| Compound | Space group | Case | Method | Result |
|---|---|---|---|---|
| CaSeO3 | P21/c | (100) surface, ending in O over Se | DFT (r2SCAN) | O surface-atom displacement along the outward normal, referenced to the slab center -0.12 Å |
| Ho<sub>2</sub>Zn(SO<sub>4</sub>)<sub>2</sub>(TeO<sub>3</sub>)<sub>2</sub> | P-1 | (0 1 1) surface, O-terminated, with half a layer of S<sub>2</sub>O<sub>2</sub>, O, O and Ho beneath | DFT (r2SCAN) | O surface-atom displacement along the outward normal, referenced to the slab center -0.11 Å |
| zincblende beryllium telluride | - | (1 0 0) surface, terminated by half a layer of Be, with Te beneath | DFT (r2SCAN) | Be surface-atom displacement along the outward normal, referenced to the slab center -1.27 Å |
| NiRh<sub>3</sub>Ga<sub>2</sub> | P-3m1 | (0001) surface, terminated by half a layer of Rh, with Ga beneath | DFT (r2SCAN) | Rh surface-atom displacement along the outward normal, referenced to the slab center -0.31 Å |
| CsCd4As3 | P4/mmm | (001) surface, ending in half a plane of Cs over As | r²SCAN+rVV10 | Cs surface-atom displacement along the outward normal, referenced to the slab center -0.40 Å |
| Sr2Mn3(HPO4)2(PO4)2 | P21/c | (100) surface, ending in O over Sr | r²SCAN+U | O surface-atom displacement along the outward normal, referenced to the slab center 0.17 Å |
| ordered Ba₀.₅Sr₀.₅HfO₃ (101) | #121 | outermost layer a half-occupied layer of BaO, subsurface O | DFT (r2SCAN) | Ba surface-atom displacement along the outward normal, referenced to the slab center 0.22 Å; O surface-atom displacement along the outward normal, referenced to the slab center -0.27 Å |
| BaAl<sub>2</sub>Se<sub>4</sub> | Cccm | (0 1 1) surface, terminated by 2 Se, with BaAl<sub>2</sub> beneath | r²SCAN+rVV10 | Se surface-atom displacement along the outward normal, referenced to the slab center 0.05 Å |
| MgNi<sub>2</sub>Sn<sub>2</sub> | Pmmn | (1 0 0) surface, MgNi<sub>2</sub>Sn<sub>2</sub>-terminated, with MgNi<sub>2</sub>Sn<sub>2</sub> beneath | DFT (r2SCAN) | Mg surface-atom displacement along the outward normal, referenced to the slab center 0.12 Å; Ni surface-atom displacement along the outward normal, referenced to the slab center -0.17 Å; Sn surface-atom displacement along the outward normal, referenced to the slab center 0.12 Å |
| RuIrO4 | Cmmm | (100) surface, ending in O over RuIrO2 | DFT (r2SCAN) | O surface-atom displacement along the outward normal, referenced to the slab center 0.02 Å |
| barium dititanate | C2/m | (0 1 0) surface, BaTi<sub>2</sub>O<sub>5</sub>-terminated, with BaTi<sub>2</sub>O<sub>5</sub> beneath | DFT (r2SCAN) | Ti surface-atom displacement along the outward normal, referenced to the slab center -0.13 Å |
| LaCo<sub>2</sub>B<sub>2</sub> | I4/mmm | (1 0 1) surface, B-terminated, with Co beneath | DFT (r2SCAN) | B surface-atom displacement along the outward normal, referenced to the slab center -0.13 Å |
| YbTaO4 | P2/c | (001) surface, ending in half a plane of O over O, YbTa, O and 2 O | DFT (r2SCAN) | O surface-atom displacement along the outward normal, referenced to the slab center -0.28 Å |
| YAg3Te3 | R-3 | (10-10) surface, ending in half a plane of YAg3Te3 over YAg3Te3 | r²SCAN+rVV10 | Te surface-atom displacement along the outward normal, referenced to the slab center 0.09 Å; Y surface-atom displacement along the outward normal, referenced to the slab center -0.72 Å |
| HgZnS<sub>2</sub> | Cm | (0 1 0) surface, HgZnS<sub>2</sub>-terminated, with HgZnS<sub>2</sub> beneath | DFT (r2SCAN) | Zn surface-atom displacement along the outward normal, referenced to the slab center -0.54 Å |
| Ca<sub>5</sub>Al<sub>2</sub>Bi<sub>6</sub> | Pbam | (1 0 0) surface, Bi-terminated, with Ca (out of CaBi<sub>2</sub>), Al, Ca, Bi, Ca, Bi, 2 Bi (out of CaBi<sub>2</sub>) and Ca beneath | r²SCAN+rVV10 | Bi surface-atom displacement along the outward normal, referenced to the slab center -0.02 Å |